Simulation summary

formula; symmetry; case; method; result
IrPS; Pmn21; temperature: 300; r²SCAN; "r2SCAN BTE 4ph share of heat-carrying phonon scattering at room temperature 2 %; phonon MFP at 50% of cumulative κL at room temperature from the Boltzmann transport equation with r2SCAN 212.2 nm"
lithium tantalum sulfide LiTaS2; R3m; temperature: 300; r²SCAN; "r2SCAN BTE 4ph share of heat-carrying phonon scattering at room temperature 7 %; phonon MFP at 50% of cumulative κL at room temperature from the Boltzmann transport equation with r2SCAN 40.2 nm"
double perovskite barium zinc tungstate; -; temperature: 300; r²SCAN; "r2SCAN BTE 4ph share of heat-carrying phonon scattering at room temperature 11 %; phonon MFP at 50% of cumulative κL at room temperature from the Boltzmann transport equation with r2SCAN 10.6 nm"
rhombohedral lanthanum gallate; R-3c; temperature: 300; r²SCAN; "r2SCAN BTE 4ph share of heat-carrying phonon scattering at room temperature 17 %; phonon MFP at 50% of cumulative κL at room temperature from the Boltzmann transport equation with r2SCAN 2.7 nm"
Ga2Ca3Si3O12; Ia-3d; -; r²SCAN; r2SCAN BTE 4ph share of heat-carrying phonon scattering at room temperature 3 %
AgGaS2 (silver gallium sulfide); C222; temperature: 300; r²SCAN; "r2SCAN BTE 4ph share of heat-carrying phonon scattering at room temperature 30 %; phonon MFP at 50% of cumulative κL at room temperature from the Boltzmann transport equation with r2SCAN 10.9 nm"
RbP (rubidium monophosphide); P212121; temperature: 300; r2SCAN+rVV10; "r2SCAN BTE 4ph share of heat-carrying phonon scattering at room temperature 9 %; phonon MFP at 50% of cumulative κL at room temperature from the Boltzmann transport equation with r2SCAN 6.3 nm"
radium lanthanum tantalum oxide Ra2LaTaO6; C2/m; temperature: 300; r²SCAN; "r2SCAN BTE 4ph share of heat-carrying phonon scattering at room temperature 27 %; phonon MFP at 50% of cumulative κL at room temperature from the Boltzmann transport equation with r2SCAN 1.2 nm"